DFT results

| compound | system | functional | remark | result |
|---|---|---|---|---|
| a-InGaZnO4 | O atom (neighbours Ga at 1.82 Å (which has 4 O), Zn at 1.97 Å (3 O), In at 2.09 Å (5 O); 2.41 Å from the defect) at an O vacancy (charge 0; the missing O was bonded to 1 In, 1 Ga and 1 Zn; nearest metals Zn at 1.7 Å, Ga at 1.7 Å, In at 2.5 Å, Ga at 2.6 Å and In at 2.9 Å) | LAK with a full core hole on r2SCAN geometries | such values missed their lab check; a learned potential made the glass; includes a lasting rearrangement of the glass | O K-edge XANES onset shift (same atom, with defect minus without) -0.38 eV; O K-edge XAS centroid shift vs. the same atom in the defect-free structure 0.22 eV |
| polar orthorhombic (Pca21) HfO2 with Co on 9.38% of the cation sites and compensating vacancies on 4.69% of the O sites | zero stress, one Hf29Co3O61 special quasirandom structure (SQS) | r2SCAN | not checked against measurements | cell length a 5.206 angstrom; b 5.031 angstrom; c-axis lattice constant 5.061 angstrom |